Calculations on BaZrO3 perovskite (2 Gd_Ba + 1 Ba vacancy per 8 f.u.) (lowest-energy configuration found, zero stress, space group Pmm2) with r2SCAN+rVV10 (remark: not checked against measurements) yield an avg. bond distance for Gd of 2.432 Å, a minimum Gd bond distance d_min of 2.316 Å, an effective coordination number (ECoN) of Gd of 6.7, a largest deviation of Gd from its ideal lattice site of 0.68 Å, an avg. bond distance for Ba of 2.851 Å and a minimum Ba bond distance d_min of 2.638 Å.